First-principles data

When the band of the rock of CH3 bonded to C (the 3rd highest in wavenumber of 5 such; one mode per cell) at the reacting site after the step O-HfCl3* + tBuOH → O-HfCl2(OtBu)* + HCl (earlier: HfCl4 binds at O-H and loses Cl as HCl) on α-cristobalite SiO2(101) with 4.9 single silanols per nm² (1.6 nm² cell) is calculated with DFT (PBEsol) (remark: not checked against measurements; the product may have lower forms), the IR band intensity per simulation cell (electric field along the surface normal) is 0.0 km/mol. When the band of the rock of NH2 bonded to two Si (one mode per cell) at the reacting site after the step N-MoF5* + N2H4 → N-MoF4(NHNH2)* + HF (earlier: MoF6 binds at N-H and loses F as HF; one surface proton had also moved) on β-phase Si$_3$N$_4$ (0001) surface with areal densities of 6.0 NH$_2$/nm² and 6.0 NH/nm² (lateral cell size 1.5 nm²) is calculated with rev-vdW-DF2 (remark: not checked against measurements; the product may have lower forms; less sure, as it couples to atoms that were held), the IR band intensity per simulation cell (electric field along the surface normal) is 9.0 km/mol. When the band of the in-plane vibration of H bonded to three Mo (mixed with the up-and-down vibration of H bonded to three Mo; 2 modes per cell) at the reacting site after the step NH2* → NH* + H* (earlier: NH2 is adsorbed alone) on Mo(110) with no preadsorbed species (lateral cell size 1.1 nm²) is calculated with rev-vdW-DF2 (remark: not checked against measurements; the product may have lower forms), the IR band intensity per simulation cell (electric field along the surface normal) is 0.2 km/mol. We ran DFT (PBEsol) on the band of the In-O stretch of OH bonded to Ga and In (mixed with the skeletal bend at OH bonded to Ga and In; skeletal bend at Mo bonded to Cl and four O; one mode per cell) at the reacting site before the step O-MoO2Cl* + H2O → O-MoO2(OH)* + HCl (earlier: MoO2Cl2 binds at O-H and loses Cl as HCl) on amorphous InGaZnO$_4$ slab bearing 6.9 OH per square nanometer of surface (lateral cell size 1.2 nm²) (remark: not checked against measurements; one small patch, and a learned potential made the glass; less sure, as it couples to atoms that were held) and found that its IR band intensity per simulation cell (electric field along the surface normal) is 9.4 km/mol. We ran DFT (PBEsol) on the band of the Mo-O stretch of O bonded to Mo (one mode per cell) at the reacting site after the step MoO2Cl2 → MoOCl2* + O* on Cu(111) with no preadsorbed species (lateral cell size 0.9 nm²) (remark: not checked against measurements; the product may have lower forms) and found that its IR band intensity per simulation cell (electric field along the surface normal) is 24 km/mol. When the band of the bend of CH bonded to two C (mixed with the C-C stretch of CH bonded to two C; the 2nd highest in wavenumber of 9 such; one mode per cell) at the reacting site after the step O-H* + SiPh(OMe)3 → O-SiPh(OMe)2* + MeOH on hydroxylated α-Al$_2$O$_3$(0001) (15.3 bridging OH/nm²) (lateral cell size 1.4 nm²) is calculated with rev-vdW-DF2 (remark: not checked against measurements; the product may have lower forms), the IR band intensity per simulation cell (electric field along the surface normal) is 0.0 km/mol. We ran DFT (PBEsol) on the band of the Si-H stretch of SiH bonded to three Si (one mode per cell) at the reacting site after the step SiH3Cl(g) → SiH2Cl* + H* (at neighbouring atoms of two dimers in one row (bare Si and bare Ge)) on clean Si(001)-(2×1) surface (lateral cell size 2.4 nm²) (remark: not checked against measurements; the product may have lower forms) and found that its IR band intensity per simulation cell (electric field along the surface normal) is 9.0 km/mol. We ran DFT (PBEsol) on the band of the C-C stretch of CH bonded to two C and Ru (mixed with the skeletal bend at Ru bonded to two C and 9 Ru; the 4th highest in wavenumber of 5 such; one mode per cell) at the reacting site after the step RuCp2 → Ru(C5H5)* + C5H5* on Ru(0001) with no preadsorbed species (lateral cell size 1.0 nm²) (remark: not checked against measurements; the product may have lower forms) and found that its IR band intensity per simulation cell (electric field along the surface normal) is 1.0 km/mol. When the band of the bend of CH bonded to two C and Ru (the 2nd highest in wavenumber of 6 such; one mode per cell) at the reacting site after the step O-H* + RuCp2 → O-Ru(C5H5)* + CpH on hydroxylated ($\bar{1}$11) face of monoclinic-phase HfO$_2$ with singly coordinated OH at 2.3 nm⁻² and bridging OH at 2.3 nm⁻² (lateral cell size 1.3 nm²) is calculated with rev-vdW-DF2 (remark: not checked against measurements; the product may have lower forms), the IR band intensity per simulation cell (electric field along the surface normal) is 0.0 km/mol.